DFT results

Ta2Nb2As7P [P1] by DFT (LDA) (remark: doubtful: it includes the strain energy of another functional's geometry) -> energy of mixing from TaNbAs4 and TaNbP4 in the Cm structure 5.517 meV/atom